1. MoN (space group Pnma), migration of the B interstitial, parallel to [001], the direction of highest diffusivity, at equilibrium B replaces one N and pushes it off its site: PBEsol + harmonic transition-state theory on rescaled r2SCAN geometries and vibrations (remark: not checked against measurements; most of the impurity would be trapped at vacancies, so a measured diffusivity would be lower) log10 of the diffusivity in m²/s (100 °C) -25.0, log10 of the diffusivity in m²/s (400 °C) -16.5, log10 of the diffusivity in m²/s (800 °C) -12.7, activation energy of diffusion (Arrhenius slope at 400 °C) 1.39 eV, log10 of the diffusion prefactor D0 in m²/s (400 °C) -6.1
2. WSi$_{2}$ (space group I4/mmm), migration of the S interstitial, fast-diffusion direction, parallel to the (001) plane: RPBE + harmonic transition-state theory on rescaled r2SCAN geometries and vibrations (remark: not checked against measurements; most of the impurity would be trapped at vacancies, so a measured diffusivity would be lower) log10 of the diffusivity in m²/s (100 °C) -21.2, log10 of the diffusivity in m²/s (400 °C) -14.6, log10 of the diffusivity in m²/s (800 °C) -11.5, activation energy of diffusion (Arrhenius slope at 400 °C) 1.09 eV, log10 of the diffusion prefactor D0 in m²/s (400 °C) -6.4
3. Ti$_{3}$SiC$_{2}$ (space group P6$_{3}$/mmc), migration of the O interstitial, ground state O_C with the C atom pushed out, slow axis [001]: PBEsol + harmonic transition-state theory on rescaled r2SCAN geometries and vibrations (remark: not checked against measurements; the lowest interstitial has a host atom off its site, which may take a high barrier to reach; most of the impurity would be trapped at vacancies, so a measured diffusivity would be lower; reaching this path from the most stable site may cost more) log10 of the diffusivity in m²/s (100 °C) -74.0, log10 of the diffusivity in m²/s (400 °C) -43.5, log10 of the diffusivity in m²/s (800 °C) -29.5, activation energy of diffusion (Arrhenius slope at 400 °C) 5.03 eV, log10 of the diffusion prefactor D0 in m²/s (400 °C) -5.9
4. one additional He atom incorporated in an amorphous Ti$_{42}$Si$_{8}$N$_{50}$ matrix, ensemble average over cells, tunneling effects ignored: r2SCAN + harmonic transition-state theory (remark: not checked against measurements; a cell of the glass isn't fully settled; the settled glass's own saddles weren't calculated, which makes the barrier unsure; a most stable site has a host atom moved to another place, and a lower one may have been missed; mostly host atoms move at a saddle, so the prefactor is poor; for H in metallic glasses such barriers are mostly above the measured ones; a learned potential made the glass; may be off by several orders of magnitude) log10 of the diffusivity in m²/s (25 °C) -42.9, log10 of the diffusivity in m²/s (100 °C) -35.7, log10 of the diffusivity in m²/s (400 °C) -22.9
5. Ni$_{2}$Si (space group Pnma), migration of the S interstitial, along [010], the fastest diffusion direction: PBEsol + harmonic transition-state theory on rescaled r2SCAN geometries and vibrations (remark: not checked against measurements; the small cell strains the interstitial, raising its energy; the small cell strains the saddle, raising its energy; an unconverged hop may be higher; most of the impurity would be trapped at vacancies, so a measured diffusivity would be lower) log10 of the diffusivity in m²/s (100 °C) -9.2, log10 of the diffusivity in m²/s (400 °C) -8.3, log10 of the diffusivity in m²/s (800 °C) -7.9, activation energy of diffusion (Arrhenius slope at 400 °C) 0.16 eV, log10 of the diffusion prefactor D0 in m²/s (400 °C) -7.1
6. Mo3Si (space group Pm-3n), B migration by the interstitial mechanism: r2SCAN + harmonic transition-state theory (remark: not checked against measurements; most of the impurity would be trapped at vacancies, so a measured diffusivity would be lower) log10 of the diffusivity in m²/s (100 °C) -11.5, log10 of the diffusivity in m²/s (400 °C) -9.4, log10 of the diffusivity in m²/s (800 °C) -8.5, activation energy of diffusion (Arrhenius slope at 400 °C) 0.34 eV, log10 of the diffusion prefactor D0 in m²/s (400 °C) -6.9
7. NbAl$_{3}$ (space group I4/mmm), migration of the S interstitial, direction of slowest transport, nearly the same in all directions: r2SCAN+rVV10 + harmonic transition-state theory on rescaled r2SCAN geometries and vibrations (remark: not checked against measurements; most of the impurity would be trapped at vacancies, so a measured diffusivity would be lower; reaching this path from the most stable site may cost more) log10 of the diffusivity in m²/s (100 °C) -21.2, log10 of the diffusivity in m²/s (400 °C) -14.1, log10 of the diffusivity in m²/s (800 °C) -10.8, activation energy of diffusion (Arrhenius slope at 400 °C) 1.18 eV, log10 of the diffusion prefactor D0 in m²/s (400 °C) -5.2
8. Ti$_{2}$N (space group P4$_{2}$/mnm), migration of the He interstitial, least favorable direction for diffusion, contained in the (001) plane: RPBE + harmonic transition-state theory on rescaled r2SCAN geometries and vibrations (remark: not checked against measurements; in at least one functional the barrier is too small to resolve; rough, as the barrier is comparable to kT) log10 of the diffusivity in m²/s (100 °C) -15.6, log10 of the diffusivity in m²/s (400 °C) -11.9, log10 of the diffusivity in m²/s (800 °C) -10.2, activation energy of diffusion (Arrhenius slope at 400 °C) 0.61 eV, log10 of the diffusion prefactor D0 in m²/s (400 °C) -7.3
9. one additional C atom incorporated in an amorphous Ta$_{36}$Si$_{14}$N$_{50}$ matrix, ensemble average over cells, tunneling effects ignored: PBEsol + harmonic transition-state theory on rescaled r2SCAN geometries and vibrations (remark: not checked against measurements; a cell of the glass isn't fully settled; the settled glass's own saddles weren't calculated, which makes the barrier unsure; a most stable site has a host atom moved to another place, and a lower one may have been missed; mostly host atoms move at a saddle, so the prefactor is poor; for H in metallic glasses such barriers are mostly above the measured ones; a learned potential made the glass; may be off by several orders of magnitude) log10 of the diffusivity in m²/s (25 °C) -56.3, log10 of the diffusivity in m²/s (100 °C) -46.3, log10 of the diffusivity in m²/s (400 °C) -28.7
10. Zr (space group P63/mmc), F migration by the interstitial mechanism, in the fastest direction, nearly isotropic: r2SCAN + harmonic transition-state theory (remark: not checked against measurements) log10 of the diffusivity in m²/s (100 °C) -24.3, log10 of the diffusivity in m²/s (400 °C) -16.3, log10 of the diffusivity in m²/s (800 °C) -12.6, activation energy of diffusion (Arrhenius slope at 400 °C) 1.33 eV, log10 of the diffusion prefactor D0 in m²/s (400 °C) -6.3